Ca<sub>2</sub>AgGa<sub>4</sub>Al<sub>3</sub> in P-4m2, tetragonal
functional: DFT (r2SCAN)
avg. Bader charge (Ca): 1.39 e
avg. Bader charge (Ag): -0.64 e
avg. Bader charge (Ga): -1.31 e
avg. Bader charge (Al): 1.03 e

SrIn<sub>6</sub>Sn in Cmmm, orthorhombic
functional: DFT (r2SCAN)
reflectance (λ = 450 nm): 83 %
reflectance (λ = 550 nm): 83 %
reflectance (λ = 633 nm): 84 %
reflectance (λ = 650 nm): 84 %